Calculated properties

formula & case & functional & d(Y–O) for the bond to the leaving group [Å] \\
\hline
INT1 for aqueous H2O2-mediated Y–O cleavage in YF2(H2O)–OY(OH)2(H2O) (Y2O3 cluster model), with the O–O bond of H2O2 unbroken & 3 further explicit waters, etchant at 1 mol/L, a path on which the metal first binds the new group; at this point: with the bond whole and a new group other than water on the metal & B3LYP-D4/C-PCM & 2.268 \\